Computed values

Compound  Case  Theory  Nb-Cl distance (breaking bond) [Å]  Nb-Cl Mayer bond order (breaking bond)  H-Br distance (breaking bond) [Å]  H-Br Mayer bond order (breaking bond)  Nb-Br distance (forming bond) [Å]  Nb-Br Mayer bond order (forming bond)
saddle point for the gas-phase NbCl$_{5}$ + HBr → NbBrCl$_{4}$ + HCl protonolysis reaction  along the singlet reaction coordinate  ωB97X-D3(BJ)  2.55  0.66  1.66  0.50  2.74  0.61